DFT results

## Ge(111):H, one H on each top Ge atom, after substituting Cl for 4.8 H per nm², removal of one surface atom as GeCl(g), 1.25 nm² slab cell
RPBE//r²SCAN+rVV10 results
remark: not checked against measurements; an upper bound
removal energy (at the easiest site found, with any ligands taken from the surface): 3.12 eV

## reaction Mo(CH2CHCH2)Cp(CO)2* + O* → Mo(cyclo[CCHCHCHCH])(CH2CHCH2)(CO)2* + OH* on Mo(110)
harmonic transition-state theory on RPBE//rev-vdW-DF2 results
remark: an adsorbate's ring lies on the surface, and has nearly left its metal
log10 of the backward rate constant in s⁻¹ (300 °C, per site at unit coverages): -0.2

## reaction Hf(CH3)* + H* → Hf* + CH4* on Si-terminated HfSi(210) (axes b < c < a)
r²SCAN+rVV10//rev-vdW-DF2 results
remark: this method puts whole depositions too far uphill
reaction energy (each species adsorbed separately): 0.63 eV

## α-cristobalite SiO2(101) with a surface Si–CH3 density of 4.9 nm⁻², surface Si atom (bonded to 3 O, and to O of the adsorbate; 2.3 Å below the adsorbate-free surface's top heavy atom) beside reacted RuO4 (turned into CH3O4Ru (with CH3 from the slab, on Si)), coverage 0.61 × 10¹⁴ cm⁻²
r²SCAN ΔSCF on r²SCAN+rVV10 geometries results
remark: its lab check passed, but had no case like this; other products may be lower
core-level Si 2p3/2 binding energy (from the vacuum level of the adsorbate-free surface, calibrated to one measured line): 107.46 eV
core-level Si 2p3/2 binding-energy shift (relative to the substrate's own line): 0.00 eV
initial-state part of the Si 2p3/2 shift (relative to the substrate's own line): 0.13 eV
final-state (screening) part of the Si 2p3/2 shift (relative to the substrate's own line): -0.13 eV